Compound & Space group & Theory & Fully spin-polarised energy range at the top of the valence band [eV] & Spin splitting between the conduction band edges [eV] \\
\hline
C$_{13}$H$_{11}$CuNO$_{4}$ & Cc, No. 9 & r2SCAN+rVV10 & 0.09 & 0.39 \\
PuNpSr$_{2}$O$_{6}$ & P2$_{1}$/c, No. 14 & r2SCAN+U & 1.81 & 1.12 \\
Rb$_{2}$Ni(H$_{2}$P$_{2}$O$_{7}$)$_{2}$·2H$_{2}$O & P$\bar{1}$, No. 2 & r2SCAN+U & 0.00 & 0.62 \\
Sr2CrF6 & P42/mnm & r2SCAN+U & 4.97 & 0.43 \\
C$_{5}$H$_{10}$CuO$_{6}$ & P2$_{1}$, No. 4 & r2SCAN+rVV10 & 0.22 & 2.38 \\
C$_{8}$H$_{14}$CuN$_{4}$O$_{6}$ & P2$_{1}$, No. 4 & r2SCAN+rVV10 & 0.43 & 2.10 \\
Mo$_{2}$P$_{3}$O$_{12}$ & P1, No. 1 & r2SCAN+U & 1.47 & 0.81 \\
Mn$_{11}$FeP$_{12}$O$_{48}$ & Pm, No. 6 & r2SCAN+U & 0.03 & 0.12 \\
FeMgBr$_{4}$ & C2/m, No. 12 & r2SCAN+U+rVV10 & 0.04 & 1.77 \\
Eu$_{3}$PbI$_{8}$ & P3m1, No. 156 & r2SCAN+rVV10 & 2.41 & 0.00 \\
C$_{16}$H$_{18}$CuO$_{10}$ & P$\bar{1}$, No. 2 & r2SCAN+rVV10 & 0.27 & 0.35 \\
PbGa2UBr8 & P2/m & r2SCAN+U & 0.01 & 0.98 \\